DFT results

According to PBE0@PBE, SnPtS4(110) in #74 (10.2 Å thick layer) has an ionisation energy of 6.8 eV.
At the rSCAN level, a film, in (001) orientation, of CsI (around 12 angstroms thick, outermost cesium swapped out for potassium) shows an ionisation energy of 6.0 eV.